Q: What does HSE06 on r2SCAN geometries give for an O atom (bonded to 2 Ga and 2 Zn; to 1 In and 2 Ga without the defect; 2.35 Å from the defect) at interstitial H (charge -1; as H on metal; nearest metals In at 1.8 Å, Ga at 1.9 Å, Ga at 2.7 Å, Ga at 3.2 Å and In at 3.2 Å) in a-In–Ga–Zn–O with cation ratio In:Ga:Zn = 2:1:1 (remark: such values missed their lab check; a learned potential made the glass; the structure isn't a minimum in HSE06; usually not the lowest form at this charge; includes a lasting rearrangement of the glass)?
A: The ¹⁷O quadrupolar coupling constant C_Q is -2.19 MHz.

Q: What does RPBE//r2SCAN+rVV10 give for the etch step (*Si)3Si(CH3) + H2O(g) → (*Si)2Si(CH3)(OH) + *SiH (H2O breaking the Si-Si back bond) on Si(111), with one H on each top Si atom (1.15 nm² cell) (remark: r2SCAN+rVV10 missed its lab check on barriers)?
A: The barrier height ΔE‡ above the adsorbed pre-reaction complex is 2.40 eV, the TS energy relative to isolated reactants is 2.43 eV and the activation energy of the reverse reaction is 1.57 eV.

Task: estimate the harmonic transition-state theory on optB88-vdW//rev-vdW-DF2 result for the surface reaction SiF2(CH3)2_ads → SiF(CH3)2_ads + F_ads on single-crystal Pt(111) (remark: the same calculation in rev-vdW-DF2 missed its lab check on barriers).
Answer: log₁₀ of the forward rate constant k_f (s⁻¹) at 200 °C -1.0, log₁₀ of the forward rate constant k_f (s⁻¹) at 300 °C 1.3, log₁₀ of the forward rate constant k_f (s⁻¹) at 400 °C 2.9, log10(k_rev/s⁻¹) at 300 °C, per site at unit coverages 12.0 and log10 of the reaction probability per incident gas molecule at 300 °C -10.1

Q: What does r2SCAN give for Rh_i migration in Ni2Si (space group Pnma) (axes b < a < c)?
A: The net Bader charge of the Rh atom in the transition state is -1.00 e, the local magnetic moment on Rh in the transition state is 0 μB, the saddle-point relaxation volume is 24.7 Å^3, the minimum Rh-Si distance at the transition state is 2.16 angstrom and the minimum Rh-Ni distance at the transition state is 2.26 angstrom.

Task: estimate the PBEsol on r2SCAN geometries result for Ni_i in amorphous Al3O3N (mean over cells' lowest sites) (remark: not checked against measurements; a learned potential made the glass; inside a band).
Answer: E(+2/+3) - E_VBM -0.18 eV and E(−1/0) - E_VBM 3.38 eV

Task: estimate the PBEsol ΔSCF on HSE06 geometries result for an N atom (bonded to 2 H at 1.03 to 1.04 Å and 2 Si at 1.82 to 1.83 Å; bonded to the added H; 3.0 Å into the amorphous Si3N4 from the interface) at interstitial H (charge +1; 3.3 Å into the amorphous Si3N4 from the interface) in a stack of Si3N4 on (111)-oriented Si (remark: atoms' shifts narrowly missed their lab check; one small model of the interface).
Answer: defect-induced shift in the N 1s binding energy of the same atom 2.90 eV, initial-state contribution to the N 1s core-level shift relative to the same atom without the defect 2.73 eV and screening part of the defect-induced N 1s core-level shift (same atom, with vs. without the defect) 0.17 eV

Task: estimate the HSE06-D3(BJ)//r2SCAN+rVV10 result for the reaction N-H* + Sb(OEt)3 → N-Sb(OEt)2* + EtOH (first ligand exchange) on β-Si3N4(0001) with mixed NH2 (6.0 per nm²) and NH (6.0 per nm²) termination (1.50 nm² cell) (remark: not checked against measurements).
Answer: E_ads before reaction (negative = bound) -1.16 eV, energy of the separated products relative to the separated reactants -0.49 eV, reaction energy ΔE, separated reactants → adsorbed products (before desorption) -1.01 eV and desorption energy of the volatile product 0.52 eV

Q: What does r2SCAN on HSE06 geometries give for the Al-B pair (Al_Mg–B_Mg) in periclase (MgO) (charge +1, spin 1/2, about Cs symmetry, nucleus: Al with 6 O at 1.91 to 2.07 Å, part of the defect, 3.5 Å from the atom with the most spin) (remark: the sign means little, as η is near 1)?
A: The ²⁷Al C_Q is -2.17 MHz.

Task: estimate the ωB97X-D3(BJ) result for the product complex of the gas-phase reaction Hf(CH3O)(MeCp)2(CH3) + SiH(NH2)3 → HfH(MeCp)2(CH3) + Si(NH2)3(OCH3) (singlet; second reactant: a molecular model of a hydride on nitride; surface modeled: silicon nitride).
Answer: entropy difference ΔS vs. free reactants (298 K, 1 bar) -204.6 J/(mol K), Hf–N distance for the extra bond between the two reactants 2.47 angstrom, Hf-N Mayer bond order (extra bond between the reactants) 0.39 and total Hirshfeld charge of the reactant 1 fragment -0.12 e

Q: What does LAK with a full core hole on r2SCAN geometries give for an O atom (neighbours Ga at 1.85 Å (which has 4 O), Ga at 1.92 Å (4 O), Ga at 1.97 Å (4 O); 1.42 Å from the defect) at an O vacancy (charge +2; the missing O was bonded to 3 Ga; nearest metals Ga at 2.0 Å, Ga at 2.2 Å, Ga at 2.2 Å, Ga at 3.1 Å and Ga at 3.6 Å) in gallium zinc oxide (amorphous, 5 Ga per 1 Zn) (1 eV broadening, energy scale calibrated to ZnO's measured peak) (remark: such values missed their lab check; a learned potential made the glass)?
A: The E_onset (O K-edge, σ = 0.25 Mb) is 532.81 eV, the center of gravity of the O K-edge absorption from 528 to 548 eV is 538.77 eV, the X-ray absorption peak energy E_p (O K edge, 1st of 3 peaks) is 534.4 eV, the O K-edge XAS peak position (peak 2 of 3) is 539.2 eV and the oxygen K-edge NEXAFS peak position (3rd peak out of 3) is 541.2 eV.

Task: estimate the optB86b-vdW on r2SCAN geometries result for Hf migration by the vacancy mechanism in RuSi (space group Pm-3m) (on Ru's site, paired with a vacancy of Ru) (remark: not checked against measurements; may not be converged with the cell's size).
Answer: binding energy of the solute–vacancy pair (positive values mean binding) 0.28 eV

Task: estimate the r2SCAN+rVV10 result for the reaction Zn-O-H* + TiCl4 → Zn-O-TiCl3* + HCl (next cycle's ligand exchange; following O-H* + ZnMe2 → O-ZnMe* + CH4 and then O-ZnMe* + H2O → O-Zn(OH)* + CH4; the grafted Zn is bonded to one O and one OH of the surface) on α-cristobalite SiO2(101) with 4.9 single silanols per nm² (1.63 nm² cell) (remark: other bonds change too).
Answer: TS bond length of the new H-Cl bond 1.78 angstrom, TS bond length of the new Ti-O bond 1.89 angstrom, TS bond length of the scissile O-H bond 1.05 angstrom and TS bond length of the scissile Ti-Cl bond 3.37 angstrom